compound & system & theory & remark & bond dissociation energy at 0 K [eV] \\
\hline
gas-phase dissociation InH2(OiPr) → InH(OiPr) + H & - & PBE0-D3(BJ)//ωB97X-D3(BJ) & not checked against measurements & 2.78 \\
the gas-phase dissociation SiH2(NSi2H6) → SiH2 + NSi2H6 & - & ωB97M-V//ωB97X-D3(BJ) & not checked against measurements & 3.60 \\
the gas-phase dissociation IrO(OH)2 → IrO(OH) + OH & - & ωB97M-V//ωB97X-D3(BJ) & not checked against measurements & 2.95 \\
gas-phase dissociation SnCl4(PMe3) → SnCl3(PMe3) + Cl & - & B2GP-PLYP-D3(BJ)//ωB97X-D3(BJ) & not checked against measurements & 3.32 \\
the gas-phase dissociation Ru(CO)3(thf) → Ru(CO)3 + THF & thf: tetrahydrofuran & ωB97M-V//ωB97X-D3(BJ) & not checked against measurements & 1.22 \\
reaction CoH(CO)₄(g) → Co(CO)₄(g) + H(g) & - & ωB97M-V//ωB97X-D3(BJ) & not checked against measurements; the double hybrid and the other functionals disagree & 2.50 \\
gas-phase dissociation TaF5(OMe2) → TaF4(OMe2) + F & - & PBE0-D3(BJ)//ωB97X-D3(BJ) & not checked against measurements & 6.16 \\
reaction SeOF₃(g) → SeF₃(g) + O(g) & - & B2GP-PLYP-D3(BJ)//ωB97X-D3(BJ) & not checked against measurements & 2.57 \\